DFT results

Formula & Space group & Case & Method & Remark & Result \\
\hline
monoclinic HfO$_{2}$ & P2$_{1}$/c, #14 & $\mathrm{Ti_{Hf}}$–$\mathrm{H_{i}}$ complex, net magnetization 0 μB (q = -1), 1 μB (q = -2), metastable geometry for q = -1 & r2SCAN & one charge is never the lowest (negative U); the pair isn't bound at some charges; the host also self-traps holes; such energies were too low in their lab check & vertical emission energy if radiative (hole capture at charge -2) 2.57 eV; vertical photoionization energy (hole release from charge -1) 4.42 eV \\
4H-SiC & P6$_{3}$mc, #186 & $\mathrm{Al_{Si}}$–$\mathrm{Ge_{Si}}$ complex, Si(h)–Si(h) pair, M = 1 μB (q = 0), M = 0 μB (q = -1) & HISS & the pair isn't bound at some charges; such values missed their lab check & vertical emission energy if radiative (electron capture at charge 0) 2.87 eV; vertical photoionization energy (hole release from charge 0) 0.81 eV \\
beta-Ga$_{2}$O$_{3}$ & - & $\mathrm{Al_{Ga}}$–$\mathrm{V_{O}}$ complex, mean bond lengths 2.00 Å to the 6 O neighbours of the Ga site and 2.01 Å to the 4 Ga neighbours of the O site, net magnetization 0 μB at charge +2 and 1 μB at charge +1, metastable configuration of charge +1 & DD-r2SCAN & one charge is never the lowest (negative U); it has rearranged away from the named sites; the pair isn't bound at some charges; the host also self-traps holes; such values missed their lab check & vertical emission energy if radiative (hole capture at charge +1) 3.45 eV \\
Si & - & $\mathrm{C_{Si}}$–$\mathrm{N_{Si}}$ complex, spin magnetic moments of 1 and 0 μB in charge states 0 and -1, respectively & DD-r2SCAN & such values missed their lab check & vertical emission energy if radiative (electron capture at charge 0) 0.45 eV; vertical photoionization energy (electron release from charge -1) 0.68 eV; vertical emission energy if radiative (hole capture at charge -1) 0.47 eV; vertical photoionization energy (hole release from charge 0) 0.69 eV \\
HfZrO4 & Pc & C on O's site next to interstitial H, on the O site with 1 Hf + 2 Zr neighbours at a mean 2.11 Å, net spin 0 μB at charge +1 and 1 μB at charge 0 & HISS & a lower electronic state was found; one charge is never the lowest (negative U); the host also self-traps holes; such values missed their lab check & vertical emission energy if radiative (hole capture at charge 0) 1.05 eV \\
rutile TiO$_{2}$ & - & $\mathrm{Hg_{Ti}}$ center, spin magnetic moments of 1 and 0 μB in charge states -1 and -2, respectively & r2SCAN & one charge is never the lowest (negative U); depends on the cell's size; such energies were too low in their lab check & vertical emission energy if radiative (electron capture at charge -1) 1.16 eV \\
bixbyite In$_{2}$O$_{3}$ & Ia$\bar{3}$, #206 & $\mathrm{Ga_{In}}$–$\mathrm{V_{In}}$ complex, at In sites with 6 O neighbors (average 2.18 Å) and 6 O neighbors (average 2.19 Å), spin moment 1 μB in the -2 charge state and 0 μB in the -3 charge state, with the -2 charge state in a metastable structure & DD-r2SCAN & one charge is never the lowest (negative U); the host also self-traps holes; such values missed their lab check & vertical emission energy if radiative (hole capture at charge -3) 1.17 eV \\
InGaZnO$_{4}$ & P2/m, #10 & $\mathrm{Li_{Zn}}$–$\mathrm{N_{O}}$ complex, no cation disorder, O site with first shell of 2 Ga + 2 Zn at mean distance 2.03 Å, net spin moment 1 μB in charge state +1 and 0 μB in charge state 0 & HISS & one charge is never the lowest (negative U); such values missed their lab check & vertical emission energy if radiative (electron capture at charge +1) 0.15 eV; vertical photoionization energy (electron release from charge 0) 3.41 eV; vertical emission energy if radiative (hole capture at charge 0) 0.63 eV; vertical photoionization energy (hole release from charge +1) 3.89 eV \\